Simulation summary

SOGGA11 gives Li2AlBSe4 (I-4) a direction-averaged optical dielectric constant of 5.642, a n_avg (long-wavelength limit, mean over directions) of 2.375 and a signed birefringence (nε − nω) of 0.054.

r²SCAN predicts that orthorhombic Cd2AlPO2 (#36) (remark: doubtful) has a direction-averaged optical dielectric constant of 6.263 and a n_avg (long-wavelength limit, mean over directions) of 2.503.

GGA-PBEsol predicts that tetragonal CuPS3 (#136) (remark: doubtful) has a direction-averaged optical dielectric constant of 7.559 and a n_avg (long-wavelength limit, mean over directions) of 2.749.

GGA-PBEsol gives In4GaAl3P8 (I-4m2) (remark: doubtful) a direction-averaged optical dielectric constant of 9.907, a direction-averaged lattice contribution to the thermal conductivity at 300 K of 29.93 W m⁻¹ K⁻¹, a κL perpendicular to c at 300 K of 30.83 W m⁻¹ K⁻¹, a lattice contribution to the c-axis thermal conductivity at 300 K of 28.13 W m⁻¹ K⁻¹, a Tr(κL)/3 at 300 K with zero isotopic mass variance of 30.11 W m⁻¹ K⁻¹ and a n_avg (long-wavelength limit, mean over directions) of 3.147.